First-principles data

At the r2SCAN level, an O atom (bonded to 2 In and 1 Zn; 3.63 Å from the defect) at an O vacancy (charge +2; the missing O was bonded to 1 Ga and 2 Zn; nearest metals Ga at 2.0 Å, Zn at 2.1 Å, Zn at 2.7 Å, Ga at 3.1 Å and Ga at 3.1 Å) in a-InGaZnO$_{4}$ model prepared by cooling at 3 K/ps (remark: such values missed their lab check; a learned potential made the glass; the structure isn't a minimum in HSE06; includes a lasting rearrangement of the glass) shows a ¹⁷O C_Q of 4.81 MHz and an electric field gradient asymmetry parameter of 0.68.